We ran r²SCAN on interstitial P in 3C-SiC [F-43m] (charge +1) and found that its nearest-neighbor P–C distance is 1.83 Å, its bond-stretching force constant k between P and its nearest C neighbor is 5.8 eV/Å², its radial distance R of the 2 nearest Si atoms from P is 2.14 Å, its P–Si bond-stretching force constant (2 nearest Si neighbours) is 15.0 eV/Å², its 3rd to 4th shortest P–Si interatomic distance is 2.28 Å and its spring constant for stretching between phosphorus and the 3rd to 4th closest silicon atoms is 6.6 eV/Å².